DFT results

## an isolated pair of neutral Si and Pb atoms, lowest electronic state found, head-on collision, by centre-of-mass energy
scalar-relativistic LDA results
remark: not checked against measurements; lacks spin-orbit coupling, which matters here
classical turning point at 1 eV: 1.816 angstrom
classical turning point at 3 eV: 1.731 angstrom
classical turning point at 10 eV: 1.561 angstrom
classical turning point at 30 eV: 1.339 angstrom
classical turning point at 100 eV: 1.066 angstrom

## gaseous ZrClI, name: chloroiodozirconium
PBE0-D3(BJ)//ωB97X-D3(BJ) results
remark: not checked against measurements; probably a little low, as the bonds to iodine come out too short
vertical electron affinity: 1.29 eV

## inward migration of hydrogen at the Al/Ir-terminated (110) surface of IrAl, the most weakly bound atom of an adsorbed layer of 9.8 H atoms/nm² (5 per cell), with the others left on the surface, from its most stable site on the surface to that up to 2.15 Å deep
BEEF-vdW on rescaled rev-vdW-DF2 geometries results
remark: not checked against measurements; the saddle leads to a state with another adatom moved
overall barrier height excluding zero-point energy: 1.42 eV

## hydrogen-terminated Si(001)-2×1 surface, reaction Si3H8(g) + H* → SiH3* + Si2H6(g) (exchange with a surface group; the molecule's Si atom gives one of its own H atoms to the leaving group, and takes the surface's) at a surface Si atom, 2.36 nm² cell
transition-state theory on rev-vdW-DF2//r2SCAN+rVV10 results
remark: not checked against measurements
log10 r (r in s⁻¹ per free site), from the gas phase at 1 Torr and 400 °C: -9.1
log10 r (r in s⁻¹ per free site), from the gas phase at 1 Torr and 600 °C: -6.7
log10 r (r in s⁻¹ per free site), from the gas phase at 1 Torr and 800 °C: -5.2
log10 r (r in s⁻¹ per free site), from the gas phase at 1 Torr and 1000 °C: -4.1
log10 of the rate constant in s⁻¹ from the adsorbed state at 400 °C: -0.2
log10 of the rate constant in s⁻¹ from the adsorbed state at 600 °C: 2.8

## gaseous HfCpF3, name: (cyclopentadienyl)trifluorohafnium
r2SCAN-D4//ωB97X-D3(BJ) results
remark: not checked against measurements; the ion is at best metastable; a dipole-bound anion wouldn't show in this basis
adiabatic electron affinity: -0.06 eV

## amorphous InGaZnO4, Ga atom (neighbours O at 1.88, 1.91, 1.95, 1.99 and 2.17 Å; nearest metal Zn at 3.07 Å; 4.42 Å from the defect) at an O vacancy (charge +1; the missing O was bonded to 3 In and 1 Ga; nearest metals In at 2.1 Å, In at 2.2 Å, In at 2.3 Å, Ga at 2.3 Å and Ga at 3.3 Å)
HSE06 on r2SCAN geometries results
remark: a learned potential made the glass; it may ionize in a larger cell; this form is never the stable one in HSE06
site-projected s spin magnetisation (PAW sphere): 0.005 electrons
on-site p spin magnetisation within the PAW radius: 0.004 electrons
d-orbital spin population in the atom's PAW sphere: 0.001 electrons

## aqueous reaction Si(OH)3-NHSiH3 + HF + H3PO4 (Si–N cleavage, silicon nitride cluster model), 3 further explicit waters, etchant at 1 mol/L, its parts already together, associative path
PBE0-D3(BJ)/SMD//B3LYP-D4 results
remark: this method missed its lab check
ΔG of the reactant complex vs. separated reactants (25 °C): 14.7 kJ/mol
first transition-state free energy referenced to the reactants at infinite separation (silicon–fluorine bond formation, 25 °C): 43.1 kJ/mol
Gibbs energy of the addition intermediate at 25 °C measured from the isolated reactants: -7.1 kJ/mol
free energy of the product complex with respect to the isolated reactants at 25 °C: -52.7 kJ/mol

## amorphous HfO2 on single-layer MoS2, O atom (bonded to 1 H at 0.97 Å and 2 Hf at 2.10 to 2.17 Å; bonded to the added H; 1.1 Å into the amorphous HfO2 from the interface) at interstitial H (charge +1; 0.2 Å into the amorphous HfO2 from the interface) in a stack
PBEsol ΔSCF on HSE06+D3(BJ) geometries results
remark: atoms' shifts narrowly missed their lab check; one small model of the interface
ΔE_B(O 1s) referenced to the average line position inside the a-HfO2 layer without the defect: 1.46 eV
O 1s initial-state shift with respect to the average binding energy in the interior of the amorphous HfO2 without the defect: 1.00 eV
final-state term in ΔE_B(O 1s), taking the interior mean of the defect-free amorphous HfO2 as zero: 0.46 eV

## Cu2O(100) slab with 5.6 bridge-bonded OH per nm² (native Cu oxide model), reaction Hf(MeCp)2Me(OMe) → Hf(MeCp)2(OMe)* + Me* (Hf(MeCp)2Me(OMe) = methoxo(methyl)bis(methylcyclopentadienyl)hafnium), 1.43 nm² cell
r2SCAN+rVV10 results
remark: this method missed its lab check on barriers
ΔE‡ (from the adsorbed state): 1.08 eV
E_TS relative to the separated reactants: -0.14 eV

## free-standing (011) slab of monoclinic (P21/c) Hf0.5Zr0.5O2 with 8 cation layers, Hf and Zr in alternate planes, with 3 H2O taken up on each face per 38 Å² cell
r2SCAN+rVV10 results
remark: not checked against measurements; sensitive to the arrangement of H
(d_7,8 − d_bulk)/d_bulk for cation planes numbered from the face with higher E_vac: 4.2 %

## electron-induced heterolytic cleavage RhOCl → RhO⁺ + Cl⁻ in the gas phase
r2SCAN-D4//ωB97X-D3(BJ) results
remark: not checked against measurements
0 K thermochemical limit for the reaction: 8.75 eV

## amorphous In-Ga-Zn oxide (In:Ga:Zn = 5:1:3), O atom (bonded to 3 In and 1 Zn; 2.51 Å from the defect) at interstitial H (charge -1; as a hydroxyl; nearest metals In at 2.4 Å, In at 2.6 Å, In at 2.6 Å, Ga at 2.7 Å and In at 3.0 Å)
r²SCAN results
remark: such values missed their lab check; a learned potential made the glass; the structure isn't a minimum in HSE06; it may ionize in a larger cell; metals trap two of the electrons, and in HSE06 such forms are almost never as stable as charge +1
oxygen-17 quadrupolar coupling C_Q: 3.12 MHz
EFG asymmetry parameter η: 0.87

## quartz (SiO2) in P3_221, No. 154, zirconium replacing silicon, charge -1, spin 1/2, about C2 symmetry, nucleus: Zr with 4 O at 2.00 to 2.02 Å, part of the defect and with the most spin
PBEsol on HSE06 geometries results
remark: hardly checked against measurements for such a metal; a lower, rearranged state exists; much of the isotropic part may be the PAW potential's error; the isotropic part is numerically unsure by about 3 MHz; the orbital term is left out, and may be large; the isotropic part lacks core polarization
⁹¹Zr Fermi contact term A_iso: -305 MHz

## clean copper (111) surface, reaction hexyne → C6H9* + H* (by C-H scission; hexyne = 3-hexyne), 0.88 nm² cell
r2SCAN+rVV10 results
Bader charge of the reacting C atom at the transition state: -0.04 e
Bader charge of the reacting H atom at the transition state: -0.14 e

## an adlayer of NH on Mo(321), 1.11 nm² cell
rev-vdW-DF2 results
Φ at 7.2 adsorbates per nm²: 3.17 eV
layer-averaged Bader charge of the adsorbates at a surface density of 7.2 nm⁻²: -0.95 e
Φ at 9.0 adsorbates per nm²: 3.04 eV
layer-averaged Bader charge of the adsorbates at a surface density of 9.0 nm⁻²: -0.94 e
Φ at 10.8 adsorbates per nm²: 2.74 eV
layer-averaged Bader charge of the adsorbates at a surface density of 10.8 nm⁻²: -0.93 e

## corundum (Al2O3), copper at an interstitial site, charge +1, atom: Al with 6 O at 1.85 to 2.00 Å and 1 Cu at 2.18 Å, 2.2 Å from the defect
r²SCAN results
ground-state Bader charge of Al: 2.50 e
Bader charge difference Δq of Al (defective minus pristine crystal): -0.02 e

## amorphous phase of In-Ga-Zn-O with 1:1:4 cation stoichiometry, O atom (neighbours Ga at 1.83 Å (which has 4 O), Zn at 1.95 Å (4 O), Zn at 2.11 Å (5 O); 2.41 Å from the defect) with the most spin in its sphere at interstitial H (charge 0; as H on metal; nearest metals Zn at 1.7 Å, Zn at 1.8 Å, Ga at 3.1 Å, Ga at 3.2 Å and Zn at 3.7 Å)
HSE06 on r2SCAN geometries results
remark: a learned potential made the glass; the structure isn't a minimum in HSE06; this form is never the stable one in HSE06
¹⁷O isotropic hfcc: -33.0 MHz
principal ¹⁷O hyperfine coupling constant of smallest magnitude: 7.0 MHz
principal ¹⁷O HFCC (middle in magnitude): 8.0 MHz
principal ¹⁷O HFCC (largest in magnitude): -113 MHz

## amorphous phase of In-Ga-Zn-O with 5:1:6 cation stoichiometry, O atom (bonded to 1 In, 1 Ga and 2 Zn; 2.84 Å from the defect) at an O vacancy holding one H (charge +1; as H on metal; the missing O was bonded to 1 In, 1 Ga and 2 Zn; nearest metals Zn at 1.9 Å, In at 2.0 Å, Ga at 2.9 Å, Zn at 3.5 Å and Zn at 3.6 Å)
r²SCAN results
remark: not checked against measurements; a learned potential made the glass; includes a lasting rearrangement of the glass; without the cell's charged background, about 0.2 eV higher per unit of positive charge; with the core hole its sign may differ
initial-state oxygen 1s core-electron binding energy minus its mean value in the film without defects: 0.81 eV
initial-state O 1s core-level binding energy shift relative to the same atom in the defect-free structure: 0.66 eV

## gas-phase reaction Ta(vinyl)F4 → TaHF4 + C2H2
transition-state theory on ωB97M-V//PBE0-D3(BJ) results
remark: not checked against measurements
log10 k_uni (s⁻¹) in the high-pressure limit at 200 °C: -8.9
log10 k_uni (s⁻¹) in the high-pressure limit at 300 °C: -5.0
log10 k_uni (s⁻¹) in the high-pressure limit at 400 °C: -2.3

## the aqueous cleavage of the Si-H bond of Si(GeH3)(SiH3)2-H (a cluster model of SiGe) by water, 3 further explicit waters, in pure water, associative path
ωB97M-V/SMD//B3LYP-D4 results
remark: this method missed its lab check
electronic energy of the reactant complex relative to the isolated reactants: -22.7 kJ/mol
electronic energy of the first transition structure (Si–O formation accompanied by 2 H transfers) measured from the reactants at infinite separation: 70.3 kJ/mol
relative electronic energy of the adduct intermediate (separated reactants set to zero): 68.8 kJ/mol
electronic energy of the second transition state relative to the separated reactants (Si-H breaks and 2 H transfers): 106.5 kJ/mol
ΔE_elec of the product complex vs. separated reactants: -40.8 kJ/mol

## RuAl in Pm-3m, Fe migration by the vacancy mechanism, on Ru's site, paired with a vacancy of Ru
PBEsol on r2SCAN geometries results
remark: not checked against measurements; an upper bound; activation energies built on it missed their lab check
activation energy for migration in three dimensions: 2.34 eV
energy of the highest solute–vacancy exchange transition state above the lowest-energy solute–vacancy pair: 2.04 eV

## the aqueous equilibrium [Co(H2O)6]²⁺ + C4H4O6²⁻ ⇌ [Co(C4H4O6)(H2O)3] + 3 H2O, ligand, in any protonation state: L-tartrate
ωB97M-V/C-PCM//B3LYP-D4 with no outer waters results
remark: the same calculation in ωB97M-V/SMD missed its lab check
base-10 logarithm of the binding constant K at 25 °C: 15.4

## gas-phase reaction Mn(CO)4 → Mn(CO)3 + CO
a collision-limit estimate on r2SCAN-D4//PBE0-D3(BJ) results
remark: not checked against measurements; the functionals disagree widely; a ground state's spin is unsure
upper-limit estimate of log10(k_∞ / s⁻¹) at T = 200 °C: 1.0
upper-limit estimate of log10(k_∞ / s⁻¹) at T = 300 °C: 4.2
upper-limit estimate of log10(k_∞ / s⁻¹) at T = 400 °C: 6.4

## single gas-phase pair of neutral Rb and Ag atoms, lowest electronic state found, relative to the separate atoms
scalar-relativistic MP2 results
remark: not checked against measurements
pair interaction energy at an interatomic distance of 1.6 Å: 15.05 eV
pair interaction energy at an interatomic distance of 1.8 Å: 6.283 eV
pair interaction energy at an interatomic distance of 2 Å: 2.291 eV
pair interaction energy at an interatomic distance of 2.2 Å: 0.336 eV
pair interaction energy at an interatomic distance of 2.4 Å: -0.693 eV
pair interaction energy at an interatomic distance of 2.6 Å: -1.240 eV